Crystal, Space group, System, Theory, Remark, Result
germanium, Fd3̄m, "ordered substitutional alloy with Si occupying 1/2 of the Ge sites, neutral GeSi supercell, space group F4̄3m, uniaxial tension along [111], all other stress components relaxed", DFT (r2SCAN), -, elastic strain energy per atom under a tensile strain of 15% 207.5 meV atom⁻¹; elastic strain energy per atom under a tensile strain of 17.5% 265.1 meV atom⁻¹; elastic strain energy per atom under a tensile strain of 20% 323.2 meV atom⁻¹; elastic strain energy per atom under a tensile strain of 22.5% 379.0 meV atom⁻¹
elemental silicon, Fd3̄m, "ordered substitutional alloy with C occupying 1/16 of the Si sites, cell formula Si₁₅C, SG F4̄3m, charge 0, shear plane (111), shear direction [112̄], other σij = 0", DFT (r2SCAN), -, energy increase ΔE relative to the unsheared crystal at 21% shear strain 124.9 meV atom⁻¹; energy increase ΔE relative to the unsheared crystal at 24.5% shear strain 160.3 meV atom⁻¹; energy increase ΔE relative to the unsheared crystal at 28% shear strain 197.1 meV atom⁻¹; energy increase ΔE relative to the unsheared crystal at 31.5% shear strain 234.8 meV atom⁻¹; energy increase ΔE relative to the unsheared crystal at 35% shear strain 272.1 meV atom⁻¹
silicon(IV) oxide, P3₁21, "trigonal α-quartz lattice, stretched along [101̄0], other strains unconstrained", DFT (r2SCAN), "past the peak, where the crystal may have given way", elastic strain energy per atom under a tensile strain of 45% 970.9 meV atom⁻¹
Al, Fm-3m, "in uniaxial strain normal to (111), lateral lattice held", DFT (r2SCAN), past the first instability in r2SCAN, elastic strain energy per atom under a tensile strain of 18% 148.4 meV atom⁻¹; elastic strain energy per atom under a tensile strain of 21% 186.0 meV atom⁻¹; elastic strain energy per atom under a tensile strain of 24% 223.8 meV atom⁻¹; elastic strain energy per atom under a tensile strain of 27% 261.1 meV atom⁻¹